Computed values

tetragonal Hg$_{2}$MgSeTe$_{2}$ (I$\bar{4}$m2, #119) by DFT (PBE) => formation enthalpy -0.39 eV/atom
YNbO4 (Cmmm) by DFT (r2SCAN) => lattice parameter a 6.909 Å, lattice parameter b 7.121 Å, c-axis length 3.233 Å, mass density 5.133 g/cm3, mean nearest-neighbour (NN) spacing 2.023 Å, d$_{min}$(Nb–first shell) 1.939 Å; vs observed: YNbO4 (C2/c): density = 5.52 g/cm³
α-germanium(IV) nitride, -2.4% biaxial strain in the (0001) plane by HSE06@PBE => computed energy band gap 4.16 eV
trigonal SrCdZnAs$_{2}$ (P3m1, #156), +3% biaxial strain in the (0001) plane by r²SCAN+D4 => ΔE vs. the undeformed cell 14.82 meV/atom, half-trace of the in-plane stress tensor (compression negative) 3.113 GPa
GdZnTl (P63/mmc), +1.6% biaxial strain in the (0001) plane by DFT (PBEsol) => computed energy band gap 0.00 eV
trigonal Ga$_{3}$Al$_{3}$PSb$_{5}$ (P3m1, #156) by PET-MAD-S 1.6 (machine-learned potential) => Hill shear modulus 31.93 GPa, modulus of elasticity (Hill average) 80.19 GPa, elastic constant C$_{11}$ 101.0 GPa, elastic constant C$_{12}$ 34.06 GPa, elastic constant C$_{13}$ 26.56 GPa, elastic constant C$_{33}$ 116.6 GPa
orthorhombic Hf$_{3}$GeO$_{8}$ (Cmmm, #65) by DFT (r2SCAN) => formation enthalpy -3.12 eV/atom
trigonal ordered Mg$_{0.5}$Zn$_{0.5}$S$_{0.75}$Se$_{0.25}$ (P3m1, #156), -0.8% biaxial strain in the (0001) plane by DFT (PBEsol) => ΔE vs. the undeformed cell 1.101 meV/atom, half-trace of the in-plane stress tensor (compression negative) -0.936 GPa
Cu (Fm-3m) by AM05 => elastic constant C$_{44}$ 94.84 GPa, Poisson's ratio ν$_{H}$ in the Hill approximation 0.336, longitudinal sound velocity v$_{l}$ (polycrystalline) 5.104 km s⁻¹, aggregate shear-wave velocity V$_{S}$ 2.539 km s⁻¹, Debye temperature Θ$_{D}$ from the average sound velocity 377.6 K; vs observed: C44 = 75 GPa (from elastic measurements), Poisson's ratio = 0.34 (fcc, 298 K), longitudinal speed of sound = 4760 m/s (298 K, annealed), transverse speed of sound = 2325 m/s (298 K, annealed), Debye temperature = 342 K (fcc, 0 K, calorimetric)
monoclinic ordered YTa$_{0.5}$Nb$_{0.5}$O$_{4}$ (P2, #3), at 8 GPa by MACE-MPA-0+D3(BJ) (machine-learned potential) => V/N 11.9 A^3/atom
rhombohedral ordered Al$_{0.5}$In$_{1.5}$O$_{3}$ (R3, #146) by SevenNet-l3i5 (machine-learned potential) => V/N 12.0 A^3/atom
trigonal SnSi$_{5}$C$_{3}$Ge$_{3}$ (P3m1, #156), -0.5% uniaxial strain along [0001] by PET-MAD-S 1.6 (machine-learned potential) => V/N 16.3 A^3/atom
monoclinic monostrontium ruthenate (C2/m, #12), +1% biaxial strain in the (100) plane by MACE-MPA-0 (machine-learned potential) => ΔE vs. the undeformed cell 0.512 meV/atom, half-trace of the in-plane stress tensor (compression negative) 0.625 GPa
Ga2Al2As3Bi (Pm) by DFT (PBE) => V/N 25.9 A^3/atom
monoclinic V$_{2}$TaAsS$_{6}$ (Cm, #8) by WC (remark: doubtful: it includes the strain energy of another functional's geometry) => formation enthalpy -0.92 eV/atom
hexagonal InIO$_{3}$ (P6$_{3}$, #173) by DFT (PBEsol) => N(E) within ~0.2 eV of E$_{F}$ 0.303 states/eV per atom